CdZnTe<sub>2</sub> in P-4m2, No. 115
functional: PBEsol+D3(BJ)
atomic volume: 29.8 A^3/atom

LuGeBi in Cmcm, No. 63
functional: DFT (r2SCAN)
lowest zone-center optical phonon frequency (negative if imaginary): 49.30 cm-1

Sc<sub>2</sub>Rh<sub>6</sub>B in Fm-3m, No. 225
functional: hybrid DFT (HSE06)
calculated band-gap energy: 0.00 eV

SrCu<sub>2</sub>GeS<sub>2</sub>Se<sub>2</sub> in C2, No. 5
functional: hybrid DFT (HSE06)
atomic volume: 22.9 A^3/atom

strontium hafnium selenide (SrHfSe<sub>3</sub>) in P-1, No. 2
functional: hybrid DFT (HSE06)
lowest zone-center optical phonon frequency (negative if imaginary): 30.76 cm-1

BaLaScHfO<sub>6</sub> in R3, No. 146
functional: r²SCAN0
calculated band-gap energy: 7.01 eV

Hf<sub>2</sub>Nb<sub>2</sub>Cu in I4/mmm, No. 139
functional: hybrid DFT (HSE06)
calculated band-gap energy: 0.00 eV

In<sub>2</sub>GaSb<sub>3</sub> in I-4m2, No. 119
functional: DFT (LDA)
formation enthalpy: -0.09 eV atom⁻¹

tetragonal scheelite lutetium orthoniobate
functional: DFT (r2SCAN)
remark: doubtful: two programs disagree under PBEsol
formation enthalpy: -3.48 eV atom⁻¹

MgSnTe<sub>2</sub> in R-3m, No. 166, at p = 1.5 GPa
functional: hybrid DFT (HSE06)
electronic DOS in a window of about ±0.2 eV centered on the Fermi energy: 0.014 states/eV per atom

Hf3PtSe6Te2 in P2/m
functional: rVV10
remark: without LO-TO splitting
highest Γ-point phonon frequency: 210 cm-1

Al<sub>2</sub>Ga<sub>2</sub>N<sub>3</sub>As in Cm, No. 8
functional: HISS
atomic volume: 13.1 A^3/atom